Computed values

optB86b-vdW predicts that ordered NiTe0.25S0.75 (Pm) (keeping the Be4TeS3 lattice) has a density of states within about 0.2 eV of the Fermi energy of 0.790 states/eV per atom. Experimentally, unstrained Pt (Fm-3m) has a plasma energy of 6.6 eV (300 K, infrared Drude fit) and a plasma energy of 5.1 eV. Experimentally, unstrained Pt (fcc, Fm-3m) has a plasma energy of 5.15 eV (optical). SCAN+rVV10 predicts that fcc Pt (under uniaxial strain of +2% in the [111] direction) has a density of states within about 0.2 eV of the Fermi energy of 1.579 states/eV per atom, an average Fermi velocity of 4.733 10⁵ m/s, an orientationally averaged unscreened plasma frequency of 9.408 eV, a free-carrier plasma energy in the ab plane of 9.651 eV, a c-axis unscreened plasma energy of 8.901 eV and an orientationally averaged ρλ figure of merit of 3.514 10⁻¹⁶ Ω m². optB88-vdW predicts that Hf3Se2 (I4/mmm) (under uniaxial strain of +1% in the [110] direction) has a density of states within about 0.2 eV of the Fermi energy of 0.329 states/eV per atom. PBEsol gives Cu2Ni (P-62m) a density of states within about 0.2 eV of the Fermi energy of 0.655 states/eV per atom. mBEEF gives Zr2PtPdAl2 (P-6m2) (on the lattice of Zr2PtPdGa2) a density of states within about 0.2 eV of the Fermi energy of 0.644 states/eV per atom. TM gives PtRu2Nb (P4/mmm) a density of states within about 0.2 eV of the Fermi energy of 0.760 states/eV per atom and an average Fermi velocity of 4.614 10⁵ m/s. rVV10 predicts that ordered W0.75Mo0.25C (Cmm2) has a density of states within about 0.2 eV of the Fermi energy of 0.172 states/eV per atom. rVV10 predicts that AlTi2N MAX phase (under uniaxial strain of +2% in the [1-100] direction) has a density of states within about 0.2 eV of the Fermi energy of 0.486 states/eV per atom.